First-principles data

## Si (Fd-3m) with Sn on 1.85% of the Si sites (9.2×10²⁰ cm⁻³), periodic array of neutral dopants, at the undoped r2SCAN lattice, no spin-orbit coupling
LAK on r²SCAN geometries results
remark: the same calculation in HSE06 missed its lab check
computed shift in bandgap energy from the undoped to the doped crystal (host-like band edges): -0.070 eV